GGA-PBE predicts that AgCo3InBi (P-6m2, No. 187) has a density of 10.26 g/cm³, a mean distance to the nearest neighbour of 2.626 Å, a lattice constant a of 4.521 Å, a lattice constant c of 5.561 Å and a mean distance from the Co site to its first shell of neighbours of 2.818 Å.